DFT results

C30H24N6 in P-1, No. 2
functional: r²SCAN+rVV10
mean electron mass: 3.90 electron masses

Ru2Rh3Pt2 in C2/m
functional: r²SCAN
calculated band gap with spin-orbit coupling: 0.00 eV

BaNb2F12 in P1, No. 1
functional: r²SCAN
bulk over shear modulus: 2.54
longitudinal sound speed: 2.82 km/s
transverse sound speed: 1.43 km/s
mean sound speed: 1.60 km/s
Debye temperature: 188 K
minimum lattice thermal conductivity: 0.49 W/(m K)

La3YCu2O8 in P4mm
functional: r²SCAN
bulk over shear modulus: 2.36
longitudinal sound speed: 5.88 km/s
transverse sound speed: 3.06 km/s
mean sound speed: 3.42 km/s
Debye temperature: 425 K
minimum lattice thermal conductivity: 1.2 W/(m K)